| compound | space group | system | method | electron work function [eV] |
|---|---|---|---|---|
| PdZn₃(100) surface | I4/mmm | film thickness 9.2 Å | r2SCAN | 4.45 |
| SrGaBi(100) surface | Pnma | film thickness 12.5 Å | HSE06 | 3.94 |
| HfCuZn(10-10) surface | P-62m | film thickness 17.5 Å | BLYP | 3.14 |
| MnPt6Ni5 | P2/m | (001) surface, 6.5 Å film | PBEsol | 5.42 |
| germanium carbide(11-20) surface | P-6m2 | film thickness 4.8 Å | r2SCAN+D3(BJ) | 4.77 |
| YCu₂Si₂ | - | thin (100)-oriented layer, ca. 8 Å thick, outermost copper exchanged for silver | r2SCAN | 4.39 |
| Cu₃Al(11-20) surface | P3m1 | film thickness 4.0 Å | r2SCAN | 4.60 |
| TiAg₂Al | - | thin (110)-oriented layer, ca. 8 Å thick | rMS-RPBEl | 4.10 |
| LaYCo₂(010) surface | Amm2 | film thickness 8.0 Å | r2SCAN | 2.93 |
| WMn2Al | Fm-3m | (110) surface, 8.3 Å film | LDA | 4.81 |
| Rh3Ga | Pmmn | (100) surface, 6.6 Å film | r2SCAN | 4.81 |
| V3W6Cr2 | C2/m | (110) surface, 8.5 Å film | r2SCAN+rVV10 | 4.72 |